Calculated properties

Task: estimate the B3LYP-D4/C-PCM with no outer waters result for aqueous [WO3(C2H3NO2)]²⁻ (distorted trigonal bipyramidal, singlet, ligand bound by 1 O on N and 1 carbonyl O; ligand, in any protonation state: acetohydroxamate).
Answer: bond length from W to the ligand's O on N 2.030 Å, length of the W–O bond to the ligand's carbonyl group 2.156 Å and W–O(oxido) bond length 1.780 Å